Simulation summary

When a Zn atom (bonded to 4 O; 2.62 Å from the defect) at interstitial H (charge +1; as a hydroxyl; nearest metals Zn at 2.5 Å, Zn at 2.5 Å, Zn at 2.6 Å, Zn at 2.6 Å and Zn at 2.6 Å) in amorphous ternary oxide containing indium and zinc in a mole ratio of 1 to 3 is calculated with DFT (r2SCAN) (remark: such values missed their lab check; a learned potential made the glass; includes a lasting rearrangement of the glass), the nuclear quadrupole coupling constant C_Q of ⁶⁷Zn is 14.9 MHz and the EFG asymmetry parameter η is 0.14.
We ran HSE06 on r2SCAN geometries on a Zn atom (bonded to 3 O; 3.64 Å from the defect) at interstitial H (charge -1; as H on metal; nearest metals Ga at 1.7 Å, Ga at 1.8 Å, Ga at 3.2 Å, Ga at 3.3 Å and Ga at 3.6 Å) in amorphous Ga-Zn oxide (Ga:Zn = 2:1) (remark: such values missed their lab check; a learned potential made the glass; usually not the lowest form at this charge; includes a lasting rearrangement of the glass) and found that its nuclear quadrupole coupling constant C_Q of ⁶⁷Zn is 56.6 MHz.
We ran DFT (r2SCAN) on a Zn atom (bonded to 4 O; 3.66 Å from the defect) at interstitial H (charge +1; as a hydroxyl; nearest metals Ga at 2.3 Å, Zn at 2.4 Å, Zn at 2.5 Å, Ga at 2.6 Å and Zn at 3.2 Å) in a-InGaZnO4 cooled at a rate of 3 × 10¹² K/s (remark: such values missed their lab check; a learned potential made the glass) and found that its nuclear quadrupole coupling constant C_Q of ⁶⁷Zn is -16.8 MHz and its EFG asymmetry parameter η is 0.35.
When a Zn atom (bonded to 4 O; 3.89 Å from the defect) at an O vacancy holding one H (charge +1; as H on metal; the missing O was bonded to 4 Zn; nearest metals Zn at 2.0 Å, Zn at 2.1 Å, Zn at 2.2 Å, Zn at 2.6 Å and Zn at 3.6 Å) in amorphous ternary oxide containing indium and zinc in a mole ratio of 1 to 5 is calculated with LAK on r2SCAN geometries (remark: such values missed their lab check; a learned potential made the glass; includes a lasting rearrangement of the glass), the nuclear quadrupole coupling constant C_Q of ⁶⁷Zn is -24.1 MHz.
We ran DFT (r2SCAN) on a Zn atom (bonded to 4 O; 3.49 Å from the defect) at an O vacancy (charge 0; the missing O was bonded to 1 In, 1 Ga and 1 Zn; nearest metals Zn at 1.5 Å, Ga at 1.7 Å, In at 2.1 Å, Ga at 2.9 Å and Zn at 3.5 Å) in amorphous mixed oxide of indium, gallium and zinc in the atomic proportions 2:1:1 (remark: such values missed their lab check; a learned potential made the glass) and found that its nuclear quadrupole coupling constant C_Q of ⁶⁷Zn is 22.5 MHz and its EFG asymmetry parameter η is 0.31.
We ran DFT (r2SCAN) on a Zn atom (bonded to 4 O; 3.97 Å from the defect) at an O vacancy holding two H (charge +2; as one H on metal and a hydroxyl; the missing O was bonded to 1 Ga and 3 Zn; nearest metals Ga at 1.7 Å, Zn at 2.1 Å, Zn at 2.2 Å, Zn at 2.7 Å and Ga at 3.0 Å) in amorphous mixed oxide of indium, gallium and zinc in the atomic proportions 1:3:2 (remark: such values missed their lab check; a learned potential made the glass; includes a lasting rearrangement of the glass) and found that its nuclear quadrupole coupling constant C_Q of ⁶⁷Zn is -27.1 MHz and its EFG asymmetry parameter η is 0.46.
We ran HSE06 on r2SCAN geometries on a Zn atom (bonded to 4 O; 2.51 Å from the defect) at an O vacancy holding two H (charge +2; as one H on metal and a hydroxyl; the missing O was bonded to 2 In and 2 Zn; nearest metals Zn at 1.9 Å, In at 2.0 Å, In at 2.3 Å, Zn at 3.0 Å and Zn at 3.5 Å) in amorphous ternary oxide containing indium and zinc in a mole ratio of 1 to 2 (remark: such values missed their lab check; a learned potential made the glass) and found that its nuclear quadrupole coupling constant C_Q of ⁶⁷Zn is -23.6 MHz.
We ran LAK on r2SCAN geometries on a Zn atom (bonded to 4 O; to 5 O without the defect; 3.80 Å from the defect) at an O vacancy holding one H (charge +1; as H on metal; the missing O was bonded to 3 Ga; nearest metals Ga at 1.8 Å, Ga at 2.0 Å, Ga at 2.0 Å, Zn at 3.2 Å and Ga at 3.4 Å) in amorphous Ga-Zn oxide (Ga:Zn = 5:1) (remark: such values missed their lab check; a learned potential made the glass; includes a lasting rearrangement of the glass) and found that its nuclear quadrupole coupling constant C_Q of ⁶⁷Zn is 24.0 MHz.
When a Zn atom (bonded to 4 O at 1.88 to 2.01 Å) in amorphous mixed oxide of indium, gallium and zinc in the atomic proportions 1:1:4 (defect-free, quenched sample 2) is calculated with DFT (r2SCAN) (remark: such values missed their lab check; a learned potential made the glass), the nuclear quadrupole coupling constant C_Q of ⁶⁷Zn is 15.6 MHz and the EFG asymmetry parameter η is 0.70.
When a Zn atom (bonded to 4 O; 3.38 Å from the defect) at an O vacancy (charge 0; the missing O was bonded to 1 In, 1 Ga and 2 Zn; nearest metals Zn at 1.6 Å, Ga at 1.8 Å, Zn at 1.8 Å, In at 2.9 Å and Zn at 3.4 Å) in amorphous mixed oxide of indium, gallium and zinc in the atomic proportions 2:1:2 is calculated with DFT (r2SCAN) (remark: such values missed their lab check; a learned potential made the glass), the nuclear quadrupole coupling constant C_Q of ⁶⁷Zn is 36.2 MHz and the EFG asymmetry parameter η is 0.36.
We ran HSE06 on r2SCAN geometries on a Zn atom (bonded to 5 O; 3.68 Å from the defect) at an O vacancy (charge +2; the missing O was bonded to 1 In, 1 Ga and 2 Zn; nearest metals Zn at 2.1 Å, Zn at 2.2 Å, In at 2.4 Å, Ga at 2.5 Å and In at 3.0 Å) in amorphous mixed oxide of indium, gallium and zinc in the atomic proportions 2:1:3 (remark: such values missed their lab check; a learned potential made the glass) and found that its nuclear quadrupole coupling constant C_Q of ⁶⁷Zn is 14.3 MHz.
We ran HSE06 on r2SCAN geometries on a Zn atom (bonded to 4 O; 3.88 Å from the defect) at an O vacancy holding two H (charge 0; as two H on metals; the missing O was bonded to 1 In, 1 Ga and 1 Zn; nearest metals Zn at 1.9 Å, Ga at 1.9 Å, In at 2.3 Å, Zn at 3.4 Å and Zn at 3.5 Å) in amorphous mixed oxide of indium, gallium and zinc in the atomic proportions 5:1:6 (remark: such values missed their lab check; a learned potential made the glass) and found that its nuclear quadrupole coupling constant C_Q of ⁶⁷Zn is 35.1 MHz.
We ran HSE06 on r2SCAN geometries on a Zn atom (bonded to 4 O; 3.93 Å from the defect) at interstitial H (charge +1; as a hydroxyl; nearest metals Ga at 2.4 Å, Zn at 2.4 Å, Zn at 2.4 Å, Zn at 2.7 Å and Zn at 2.9 Å) in amorphous ternary oxide containing gallium and zinc in a mole ratio of 1 to 2 (remark: such values missed their lab check; a learned potential made the glass; includes a lasting rearrangement of the glass) and found that its nuclear quadrupole coupling constant C_Q of ⁶⁷Zn is -27.5 MHz.
We ran DFT (r2SCAN) on a Zn atom (bonded to 3 O and 1 H; to 4 O without the defect; 1.74 Å from the defect) at an O vacancy holding one H (charge +1; as H on metal; the missing O was bonded to 1 Ga and 2 Zn; nearest metals Ga at 1.8 Å, Zn at 1.9 Å, Zn at 2.3 Å, Zn at 2.6 Å and Ga at 3.3 Å) in amorphous mixed oxide of indium, gallium and zinc in the atomic proportions 1:3:6 (remark: such values missed their lab check; a learned potential made the glass) and found that its nuclear quadrupole coupling constant C_Q of ⁶⁷Zn is -27.2 MHz and its EFG asymmetry parameter η is 0.22.
We ran LAK on r2SCAN geometries on a Zn atom (bonded to 4 O; 3.62 Å from the defect) at interstitial H (charge +1; as a hydroxyl; nearest metals In at 2.4 Å, In at 2.7 Å, In at 2.8 Å, In at 2.9 Å and In at 3.3 Å) in amorphous ternary oxide containing indium and zinc in a mole ratio of 2 to 1 (remark: such values missed their lab check; a learned potential made the glass) and found that its nuclear quadrupole coupling constant C_Q of ⁶⁷Zn is 21.2 MHz.
When a Zn atom (bonded to 5 O at 1.98 to 2.12 Å) in amorphous mixed oxide of indium, gallium and zinc in the atomic proportions 1:1:2 (defect-free, quenched sample 6) is calculated with LAK on r2SCAN geometries (remark: such values missed their lab check; a learned potential made the glass), the nuclear quadrupole coupling constant C_Q of ⁶⁷Zn is 24.8 MHz.
When a Zn atom (neighbours O at 1.88, 2.01 and 2.14 Å; H at 1.61 Å; nearest metal In at 3.27 Å; 1.61 Å from the defect) at interstitial H (charge -1; as H on metal; nearest metals Zn at 1.6 Å, In at 2.1 Å, Ga at 2.7 Å, In at 2.8 Å and In at 3.3 Å) in amorphous mixed oxide of indium, gallium and zinc in the atomic proportions 2:2:1 is calculated with HSE06 on r2SCAN geometries (remark: such values missed their lab check; a learned potential made the glass; usually not the lowest form at this charge; includes a lasting rearrangement of the glass), the nuclear quadrupole coupling constant C_Q of ⁶⁷Zn is -28.4 MHz and the EFG asymmetry parameter η is 0.65.
We ran LAK on r2SCAN geometries on a Zn atom (bonded to 5 O; to 4 O without the defect; 3.43 Å from the defect) at an O vacancy holding one H (charge +1; as H on metal; the missing O was bonded to 1 In, 1 Ga and 2 Zn; nearest metals Ga at 1.7 Å, In at 2.2 Å, Zn at 2.9 Å, Zn at 3.0 Å and Zn at 3.0 Å) in amorphous mixed oxide of indium, gallium and zinc in the atomic proportions 3:1:2 (remark: such values missed their lab check; a learned potential made the glass; includes a lasting rearrangement of the glass) and found that its nuclear quadrupole coupling constant C_Q of ⁶⁷Zn is -23.0 MHz.